Computed values

## Ho$_{5}$Ni$_{2}$Bi (I4/mcm)
r2SCAN results
remark: metallic, and in good metals electrons carry most of the heat
bulk-to-shear modulus ratio: 2.87
P-wave velocity V$_{P}$: 3.11 km s⁻¹
speed of sound (transverse waves): 1.51 km s⁻¹
mean sound velocity v$_{m}$: 1.70 km s⁻¹
Debye temperature (Θ$_{D}$): 175 K
glass limit of κ$_{lat}$: 0.41 W/m-K

## Sc2TaIr9 (P4/mmm)
r2SCAN results
remark: metallic, and in good metals electrons carry most of the heat
bulk-to-shear modulus ratio: 1.88
P-wave velocity V$_{P}$: 5.16 km s⁻¹
speed of sound (transverse waves): 2.88 km s⁻¹
mean sound velocity v$_{m}$: 3.20 km s⁻¹
Debye temperature (Θ$_{D}$): 387 K
glass limit of κ$_{lat}$: 1.0 W/m-K

## HfTaMnFe (F-43m)
r2SCAN results
imaginary part of the dielectric constant due to interband transitions at 3 eV: 29
imaginary part of the dielectric constant due to interband transitions at 5 eV: 12

## La2PtCu3 (Pmm2)
r2SCAN results
⟨q$_{Bader}$⟩(La): 1.53 e
⟨q$_{Bader}$⟩(Pt): -1.38 e
⟨q$_{Bader}$⟩(Cu): -0.56 e

## MnFeCl6 (C2/m)
r2SCAN+U+rVV10 results
electron mass 5° off the [101] direction: 0.93 mₑ
electron effective mass along b: 5.5 mₑ
electron mass 5° off the [10$\bar{1}$] direction: 19 mₑ

## LaPd$_{2}$F$_{8}$ (C2/m)
r2SCAN results
n(F 2p) per atom summed over filled states: 5.5
F 2p-band center vs. VBM (occupied states): -3.74 eV

## Sr$_{5}$Nb$_{4}$O$_{15}$ (P$\bar{3}$m1)
r2SCAN results
average Bader volume of Sr: 16.4 Å^3
average Bader volume of Nb: 8.9 Å^3
average Bader volume of O: 13.5 Å^3

## KCd(NO$_{2}$)$_{3}$ (R3)
r2SCAN results
average Bader volume of K: 21.2 Å^3
average Bader volume of Cd: 14.1 Å^3
average Bader volume of N: 8.9 Å^3
average Bader volume of O: 14.7 Å^3

## RbPoO$_{2}$(OH) (P$\bar{1}$)
r2SCAN with spin–orbit coupling results
r2SCAN band gap with spin-orbit coupling: 3.31 eV

## Co$_{3}$FeS$_{4}$ (P$\bar{4}$3m)
r2SCAN results
shortest Fe–S bond length: 2.23 Å
shortest Co–S bond length: 2.26 Å

## Sr$_{2}$YWO$_{6}$ (C2/m)
HSE06 results
magnitude of the largest W magnetic moment within atomic spheres: 0.41 μB

## WRu$_{4}$Ga$_{3}$ (R$\bar{3}$m)
r2SCAN results
shortest W–Ru bond length: 2.58 Å
shortest Ru–Ga bond length: 2.60 Å

## magnesium metaborate (Pbcn)
r2SCAN results
Mg-site V$_{zz}$: -2.71 ×10²¹ V/m²
asymmetry parameter η of the Mg EFG tensor: 0.01
size of the Mg NMR quadrupolar coupling C$_{Q}$: 13.1 MHz
highest NQR transition frequency for Mg: 3.92 MHz
B-site V$_{zz}$: 2.74 ×10²¹ V/m²
asymmetry parameter η of the B EFG tensor: 0.45

## Sr$_{2}$CaSe$_{3}$ (P$\bar{3}$m1)
r2SCAN+rVV10 results
electron density-of-states effective mass: 0.99 mₑ
conduction-band effective DOS at room temperature: 2.5e+19 cm^-3
CB1–CB2 separation: 1.59 eV
m$_{h}$*: 0.81 mₑ
valence band DOS mass: 1.2 mₑ
N$_{v}$ at room temperature: 3.4e+19 cm^-3

## Ba$_{2}$Pd$_{4}$Sn$_{3}$As (P$\bar{4}$m2)
r2SCAN results
DOS(E$_{F}$): 0.49 per eV per atom

## brownmillerite La$_{2}$Co$_{2}$O$_{5}$
HSE06 results
calculated min. direct gap: 3.28 eV

## TlCrBr2F (P4/mmm)
r2SCAN+U+rVV10 results
calculated band gap E$_{g}$: 0.00 eV

## RaBiBS$_{4}$ (C2/m)
r2SCAN+rVV10 results
calculated band gap E$_{g}$: 2.30 eV

## La$_{2}$Pd$_{5}$P$_{2}$ (P4/mmm)
r2SCAN results
imaginary part of the dielectric constant due to interband transitions at 3 eV: 10
imaginary part of the dielectric constant due to interband transitions at 5 eV: 9.9

## Ag$_{3}$Au$_{4}$Zn$_{2}$ (C2/m)
r2SCAN results
PDOS(E$_{F}$) of silver 4d orbitals per eV per atom of Ag: 0.040
PDOS(E$_{F}$) of gold 5d orbitals per eV per atom of Au: 0.058
PDOS(E$_{F}$) of zinc 3d orbitals per eV per atom of Zn: 0.005

## Ca(SH)Cl (C2/m)
r2SCAN+rVV10 results
⟨q$_{Bader}$⟩(Ca): 1.57 e
⟨q$_{Bader}$⟩(H): 0.00 e
⟨q$_{Bader}$⟩(S): -0.76 e
⟨q$_{Bader}$⟩(Cl): -0.82 e

## Nb4FeGe3 (I4/mcm)
r2SCAN results
n(Nb 4d) per atom summed over filled states: 4.4
band center ε_4d − E$_{F}$ of occupied Nb states: -2.47 eV
n(Fe 3d) per atom summed over filled states: 6.7
band center ε_3d − E$_{F}$ of occupied Fe states: -3.00 eV
n(Ge 4s) per atom summed over filled states: 1.2
band center ε_4s − E$_{F}$ of occupied Ge states: -9.72 eV

## Cr$_{4}$Ru (I4/m)
r2SCAN results
PDOS(E$_{F}$) of chromium 3d orbitals per eV per atom of Cr: 0.42
PDOS(E$_{F}$) of ruthenium 4d orbitals per eV per atom of Ru: 0.81

## La2IrB10 (Pbam)
r2SCAN results
average Bader volume of La: 18.8 Å^3
average Bader volume of Ir: 17.7 Å^3
average Bader volume of B: 8.6 Å^3